compound & system & theory & remark & pKa at 25 °C & standard Gibbs energy of reaction at 25 °C [kJ/mol] \\
\hline
the aqueous equilibrium [VO2(H3PO4)(H2O)3]⁺ ⇌ [VO2(H2PO4)(H2O)3] + H⁺ & ligand, in any protonation state: phosphate & ωB97M-V/SMD//B3LYP-D4 with 12 explicit outer waters & this method missed its lab check; the method's mean absolute error on like measurements is 1.6 log units; a species often fell apart among outer waters & -2.8 & -15.8 \\